compound; symmetry; case; theory; E(ε) − E(0) [meV/atom]; mean biaxial stress (tension positive) [GPa]
ordered Sn0.25Ge0.75Se; C2/m; (001) plane strained biaxially by +1%; PET-OMat-S (machine-learned potential); 1.383; 0.895